First-principles data

Task: estimate the HSE result for MoTiSe2Te2 (P2/m) (on the lattice of HfTiSe2Te2).
Answer: magnetic moment per atom 0.38 Bohr magnetons per atom